DFT results

Task: estimate the r2SCAN+rVV10 result for Sr/Ge co-substituted AlN in the layered hexagonal phase, kept flat, with cation-site fractions of 12.5% and 12.5%, respectively (fully relaxed, single Al36Sr6Ge6N48 SQS) (remark: the same calculation in HSE06 missed its lab check).
Answer: calculated Eg (counting any defect levels) 1.8 eV

Q: What does harmonic transition-state theory on r2SCAN+rVV10//rev-vdW-DF2 give for the reaction Ir(EtCp)(chd)* + O* → Ir(chd)* + cyclo[C(CH2CH3)(O)CHCHCHCH]* on Ir(100) (chd: 1,3-cyclohexadiene) (remark: the same calculation in rev-vdW-DF2 missed its lab check on barriers; DFT didn't follow the whole path)?
A: The log10 of the reverse rate constant in s⁻¹ at 300 °C, per site at unit coverages is -21.7.

Q: What does DFT-HSE06 give for Be on Al's site next to a vacancy of N in wurtzite AlN [P63mc] (charge +1, spin 1/2, about Cs symmetry, nucleus: Be with 3 N at 1.70 Å, part of the defect, 3.61 Å from the atom with the most spin)?
A: The isotropic hyperfine coupling constant for ⁹Be is 0.51 MHz, the ⁹Be anisotropic hyperfine parameter b (A∥ = a + 2b) is -0.45 MHz, the CQ(⁹Be) is 2.11 MHz, the ηQ is 0.02, the local spin population from Voronoi analysis is 0.053 electrons and the integrated p spin density inside the atomic PAW sphere is 0.002 electrons.

Q: What does HSE06 ΔSCF give for an added B atom (bonded to 3 N at 1.46 to 1.50 Å; 6.6 Å into the amorphous Si3N4 from the interface) at a Si dangling bond (backed by three N) with B in place of the Si (charge -2; 6.6 Å into the amorphous Si3N4 from the interface) in a stack of SiO2 over Si3N4 (remark: atoms' shifts narrowly missed their lab check; one small model of the interface; its carriers may lie in a trap of the stack's own)?
A: The B 1s core level to amorphous Si3N4 VBM energy separation (calibrated to one measured peak) is 188.70 eV.